compound	symmetry	system	method	mean electron effective mass [m_e]
Ba$_{2}$La$_{2}$Cu$_{2}$Se$_{3}$S$_{3}$	Pm	+1.5% biaxial strain parallel to (001)	DFT-r2SCAN	0.60
MgGaInSe2STe	P1	-	SG4	0.17